Calculated properties

Within GFN1-xTB (tight binding), trigonal Sn<sub>3</sub>Ge<sub>5</sub> (tin germanide) (space group P3m1) (+0.5% biaxial strain parallel to (0001)) is found to have a strain energy per atom of 0.472 meV per atom and an average in-plane stress (tensile positive) of 0.544 GPa.